Simulation summary

1. gaseous Nb(OH), name: hydroxoniobium: ωB97M-V//ωB97X-D3(BJ) Nb 5s contribution to the orbital occupied by the extra electron at the optimized anion geometry 88 %, residual weight of the relaxed anion's extra-electron orbital after projecting out the occupied free-atom shells 8 %, root-mean-square (RMS) radius of the orbital occupied by the extra electron in the geometry-optimized anion 2.8 Å